PBEsol run on A7 elemental antimony, substitutional Si, 1 in 32 (remark: doubtful: it includes the strain energy of another functional's geometry) finished: substitutional energy = 0.58 eV
rev-vdW-DF2 run on MoSeTe in P-6m2, Bi at the Se position, 1 in 8 finished: substitutional energy = 1.89 eV
PBE run on alpha-CaAlF5 in C2/c, In substituting for Al, 1 in 4 (remark: doubtful) finished: substitutional energy = 4.34 eV
PET-OMAD-S (machine-learned potential) run on CsCl-type LaHg, Hf at the La position, 1 in 16 finished: substitutional energy = 1.68 eV
SevenNet-l3i5 (machine-learned potential) run on Ti3WSi8 in Pm, Al at the Si position (next to 4 Si and 4 Ti), 1 in 32 finished: substitutional energy = 0.07 eV
LDA run on ordered Sn0.2Si0.3Ge0.5 in I-4m2, B at the Si position (site 2 of 2), 1 in 9 (remark: doubtful: it includes the strain energy of another functional's geometry) finished: substitutional energy = 0.97 eV
SevenNet-0 (machine-learned potential) run on ordered Sc0.75In0.25N in Cmmm, C at the N position (next to 2 In and 4 Sc), 1 in 16 finished: substitutional energy = 2.62 eV
r²SCAN run on In2CS in P3m1, Si substituting for In (4-fold site), under +1% of biaxial strain in the (0001) plane (on the ordered crystal's own axes), 1 in 18 finished: substitutional energy = 1.08 eV
PBE run on Ta2AsP in Imm2, Si substituting for P, 1 in 9 finished: substitutional energy = 1.36 eV
r²SCAN run on Hf4C3N in Pm-3m, P at the C position, 1 in 12 (remark: doubtful) finished: substitutional energy = 1.31 eV
PBE run on HfNbN2 in P-6m2, O substituting for N, 1 in 18 (remark: doubtful: it includes the strain energy of another functional's geometry) finished: substitutional energy = -0.90 eV
r²SCAN run on NbW3Se8 in P-6m2, I at the Se position (site 2 of 4), 1 in 24 (remark: doubtful: it includes the strain energy of another functional's geometry) finished: substitutional energy = 1.93 eV